DFT results

Task: estimate the LDA result for MnCu2Ge (Cmcm) (remark: doubtful: it includes the strain energy of another functional's geometry).
Answer: energy of mixing from Mn3Ge and Cu3Ge in the P63/mmc structure 1.805 meV/atom